Task: estimate the PET-MAD-S 1.6 (machine-learned potential) result for SrPo in #225.
Answer: longitudinal speed of sound in a polycrystal 3.113 km/s, transverse speed of sound in a polycrystal 1.800 km/s and elastic Debye temperature 174.5 K